Simulation summary

Within G0W0@HSE06, 4H-InN (space group P63mc) (start: HSE06) is found to have a minimum direct G0W0 band gap (HSE06 starting point) of 0.77 eV and a G0W0 offset of the lowest direct gap above the band gap (HSE06 starting point) of 0.00 eV. Experiment gives InN (wurtzite, P63mc) a band gap of 0.7 eV (298 K, approximate).

Ag2HgSnTe2Se2 (space group C2) (start: HSE06) was studied in G0W0@HSE06, where its minimum direct G0W0 band gap (HSE06 starting point) equals 0.57 eV and its G0W0 offset of the lowest direct gap above the band gap (HSE06 starting point) equals 0.00 eV.